ε-FeSi (space group #198) / DFT (r2SCAN) / mean Bader charge (Fe) -0.21 e / mean Bader charge (Si) 0.21 e
Mg2AgAu4Zn (space group P4/mmm) / DFT (r2SCAN) / mean Bader charge (Mg) 1.64 e / mean Bader charge (Ag) 0.01 e / mean Bader charge (Au) -0.95 e / mean Bader charge (Zn) 0.52 e